First-principles data

DFT-r2SCAN predicts that a neutral vanadium-on-bismuth antisite (site 2 of 2) in triclinic Bi4O11V2 (space group P-1) (34-atom supercell) has a M_tot per cell of 2 Bohr magnetons.
AM05 predicts that the Ge(As) defect in tetragonal Al3AsSb2 (space group I-4m2) (1 of 9 replaced) (remark: doubtful) has a M_tot per cell of 0.002 Bohr magnetons and a largest atomic spin magnetic moment of 0.000 Bohr magnetons.
DFT-r2SCAN predicts that the V(Ac)^{0} defect in trigonal AcFeH6Na (space group P3m1) (54-atom supercell) has a M_tot per cell of 3 Bohr magnetons and a largest atomic spin magnetic moment of 0.880 Bohr magnetons.
DFT-r2SCAN gives the Fe(Co) defect in monoclinic CoLaN3 (space group C2/m) (dopant: Fe, 8.33%) (remark: doubtful) a M_tot per cell of 1 Bohr magnetons and a largest atomic spin magnetic moment of 1.682 Bohr magnetons.
mTASK gives Ti substituting for V in scheelite-type ScVO4 (space group I41/a) (1 in 8) a M_tot per cell of 1 Bohr magnetons and a largest atomic spin magnetic moment of 0.131 Bohr magnetons.
DFT-PBEsol predicts that the Bi(Sn) defect in monoclinic O3SnTi (space group Pm) (1 of 6 replaced) (remark: doubtful) has a M_tot per cell of 0.332 Bohr magnetons and a largest atomic spin magnetic moment of 0.066 Bohr magnetons.
TASK gives the V(Ga)^{0} defect (next to 4 P) in monoclinic AsGa2In4P5 (space group Pm) (24-atom supercell) (remark: doubtful: the moment doesn't fit the electron count, so bands are partly filled on this k-mesh) a M_tot per cell of 1.409 Bohr magnetons and a largest atomic spin magnetic moment of 0.320 Bohr magnetons.
optB88-vdW gives the As(Se) defect (site 1 of 2) in beta-O2Se (1 of 8 replaced) a M_tot per cell of 1 Bohr magnetons and a largest atomic spin magnetic moment of 0.221 Bohr magnetons.
DFT (LDA) gives the Si(Sb) defect in cubic BaKSb (space group F-43m) (1 of 8 replaced) a M_tot per cell of 0.997 Bohr magnetons and a largest atomic spin magnetic moment of 0.163 Bohr magnetons.
DFT-r2SCAN predicts that a neutral Al vacancy in a sheet of AlGeTe3 (40-atom cell) (remark: doubtful) has a M_tot per cell of 3 Bohr magnetons.
TM predicts that the Sn(Al) defect (site 5 of 8) in trigonal ordered AlP0.5As0.5 (space group P3m1) (1 of 32 replaced) (remark: doubtful: the moment doesn't fit the electron count, so bands are partly filled on this k-mesh) has a M_tot per cell of 0.556 Bohr magnetons and a largest atomic spin magnetic moment of 0.087 Bohr magnetons.
SOGGA11 gives Ta substituting for Ti in CaTiGeO5 (space group C2/c) (1 in 4) (remark: doubtful) a M_tot per cell of 0.028 Bohr magnetons and a largest atomic spin magnetic moment of 0.011 Bohr magnetons.